First-principles data

| Compound | Case | Functional | Remark | Result |
|---|---|---|---|---|
| clean (100) surface of silicon with p(2×2) ordering of buckled dimers | C atom (bonded to 3 C) of intact adsorbed Pt(MeCp)Me3, 0.85 nm⁻² coverage | r2SCAN ΔSCF on r2SCAN+rVV10 geometries | not checked against measurements; partly dissociated, with a bond stretched by over 18%; at best metastable, as a reacted form is lower | initial-state part of the C 1s shift (relative to C bonded to 3 C and Pt in gaseous Pt(MeCp)Me3) 0.19 eV |
| hydroxylated α-Al2O3(0001) surface with 15.3 bridging OH groups per nm² | C atom (in C2H5Al; bonded to 3 H and C) of the adsorbed product of the step O-H* + O-AlEt2* → (O)2AlEt* + C2H6 (earlier: AlEt3 monomer binds at O-H and loses Et as C2H6), 0.73 nm⁻² coverage | r2SCAN ΔSCF on r2SCAN+rVV10 geometries | not checked against measurements; the product may have lower forms | ground-state (initial-state) contribution to the C 1s CLS relative to C bonded to 3 H and C in gas-phase AlEt3 -0.35 eV; ΔBE_final(C 1s) vs. C bonded to 3 H and C in gas-phase TEAL -0.78 eV |